crystal, symmetry, case, method, result, expt.
MnP-type iron arsenide, -, under biaxial strain of -1.5% in the (001) plane, DFT (PBEsol), net magnetic moment μ 0.00 Bohr magnetons per atom, -
yttrium orthoaluminate (YAlO₃), R32, "[11̄00] axis strained by +2.4%, remaining dimensions unchanged", DFT (PBEsol), frequency of the lowest Γ-point optical mode (negative values denote imaginary frequencies) 121.2 cm⁻¹, -
HfSiC2, P63mc, on the lattice of TiSiC2, DFT (PBEsol), theoretical E_gap 0.75 eV, -
bct Si, I4/mmm, -, Tersoff (force field), C44 42.68 GPa; Poisson's ratio (Hill) 0.309; Vickers hardness H_V from an empirical formula 5.901 GPa; longitudinal wave speed c_L in a polycrystal 8.030 km s⁻¹; aggregate shear-wave velocity V_S 4.223 km s⁻¹; elastic Debye temperature θ_D 507.3 K, "Si (Fd-3m): longitudinal speed of sound 9.1 km/s; Si (cubic, Fd-3m): Knoop hardness 1150 kgf/mm² (298 K); Si (diamond cubic, Fd-3m): Poisson's ratio 0.28 (300 K, (100) orientation); Si (diamond, Fd-3m): transverse speed of sound 5845 m/s (298 K); Si (phase not stated): Debye temperature 645 K (low temperature limit)"